Simulation summary

We ran DFT-HSE06 on Pd2AuSb [Fm-3m] and found that its calculated energy gap including spin-orbit interaction is 0.00 eV.
When Hf4O [Fdd2] is calculated with DFT-r2SCAN, the volume-specific absorption cross-section σ_abs/V of a small sphere in H₂O (400–700 nm) is 14 μm²/μm³ and the volume-specific absorption cross-section σ_abs/V of a small sphere in H₂O (700–1350 nm) is 4.5 μm²/μm³.
We ran DFT-r2SCAN on Mg7Au2Ga [P3m1] and found that its wavelength of the reflectance dip is 700 nm and its reflectance at the dip is 54 %.
When BaIrO4 [P-1] is calculated with r2SCAN shifted to the HSE06 gap, the n(589 nm) at 24° from the a axis is 2.23, the RI (λ = 589 nm, close to the ac-plane normal) is 2.48 and the refractive index n for 589 nm light polarised at 44° to the c axis is 3.00.
We ran r2SCAN+rVV10 on Ba2InTaS6 [P21/c] and found that its dE_g/dP is 25.5 meV/GPa, its calculated ∂E_g/∂(ln V) is -1.89 eV and its bulk modulus (K) is 74.0 GPa.
When TaVMo3 [Cmcm] is calculated with DFT-r2SCAN, the perceptual lightness L* is 82, the CIELAB a* is 0.00, the b* coordinate in CIELAB colour space is 0.00 and the chroma C* is 0.00.
We ran DFT-r2SCAN on PuZn2 [Fd-3m] and found that its shear modulus G is 41.0 GPa, its Young modulus is 103 GPa, its ν is 0.25, its density is 11 g/cm³, its bulk modulus (K) is 69.8 GPa and its universal anisotropy is 0.12. When it is measured, the density is 10.54 g/cm³ (Cu2Mg type, X-ray density).
When TlU3O9 [Cmmm] is calculated with r2SCAN+U, the V/N is 18 Å3/atom.